r²SCAN+rVV10 gives Nb5Cr intermetallic (Cmmm, no. 65) a density of states within about 0.2 eV of the Fermi level of 1.205 states/eV per atom.
optB88-vdW predicts that SrMgZnGa2 intermetallic (I-4m2, no. 119) (at 2 GPa) has a density of states within about 0.2 eV of the Fermi level of 0.416 states/eV per atom.
PBEsol+SOC predicts that Ce3CrN (cerium chromium nitride) (Pm-3m, no. 221) has a density of states within about 0.2 eV of the Fermi level of 2.455 states/eV per atom, a largest spin moment on one atom of 3.360 μB and a largest orbital moment on one atom, in size of 0.190 μB.
HSE06 hybrid DFT predicts that Ti5NbRh2 intermetallic (P-4m2, no. 115) has a density of states within about 0.2 eV of the Fermi level of 0.900 states/eV per atom.